Calculated properties

## Ga2PdBa8 (C2/m)
r2SCAN+rVV10 results
palladium electric field gradient (Vzz): -3.16 ×10²¹ V/m²
EFG asymmetry parameter η at the Pd site: 0.28
modulus of the palladium nuclear quadrupole coupling e²Qq/h: 50.4 MHz
highest nuclear quadrupole resonance frequency of palladium: 14.9 MHz
gallium electric field gradient (Vzz): 2.58 ×10²¹ V/m²
EFG asymmetry parameter η at the Ga site: 0.45